DFT results

DFT (r2SCAN) predicts that WC-type vanadium nitride has a modulus of rigidity (G) of 279 GPa and a Young's modulus of 663 GPa. When VN (Fm-3m) is measured, the shear modulus is 159 GPa (isotropic average). When VN (cubic, Fm-3m) is measured, the Young's modulus is 380 GPa (298 K).
r2SCAN+rVV10 predicts that Se$_{5}$SiV$_{2}$ (P$\bar{1}$, no. 2) has a volume per atom of 22 Å³ per atom.
DFT (r2SCAN) predicts that CuHgO$_{6}$Se$_{2}$(100) surface (P2$_{1}$/c, no. 14) has an E$_{surf}$ of 0.2 J/m2.
r2SCAN+U gives Cr$_{2}$Ni$_{3}$O$_{6}$ (C2/m, no. 12) a bulk modulus K of 180 GPa.